{"formula": "N₈O₁₆TaSb₇F₄₈", "sg": "Immm", "xc": "optB86b-vdW", "atomic volume [Å³/atom]": 14}
{"formula": "RuZnO₄", "sg": "P2₁/c", "xc": "r2SCAN", "magnetic moment per atom [Bohr magnetons per atom]": 0.0}